At the MACE-MPA-0 (machine-learned potential) level, Zn3Mg2O5 (space group I4/mmm, No. 139) shows an average volume per atom of 10.0 Å^3/atom. According to r²SCAN, ZrTlCsF6 (space group P312, No. 149) has a Debye temperature from elastic constants of 122.1 K.